Computed values

| crystal | system | method | remark | Arrhenius E$_{des}$ for intact molecular desorption at 250 °C [eV] | 150 °C rate constant for desorption as the intact molecule, as log10(k/s⁻¹) | 250 °C rate constant for desorption as the intact molecule, as log10(k/s⁻¹) | 350 °C rate constant for desorption as the intact molecule, as log10(k/s⁻¹) |
|---|---|---|---|---|---|---|---|
| amorphous HfO$_{2}$ surface bearing 6.7 OH groups per nm² | HfCl4 adsorbed on a full inhibitor layer of benzotriazole (bound by benzotriazole + OH* → C6H4N3* + H2O; 4.2 per nm²), less one molecule per cell,, 1.19 nm² cell | transition-state theory on ωB97M-V//r2SCAN+rVV10 | not checked against measurements; it binds more strongly between the inhibitors; one patch of a glass that a learned potential made; rates may be too high at low temperature; with estimated vibrations | 1.27 | 3.7 | 6.6 | 8.5 |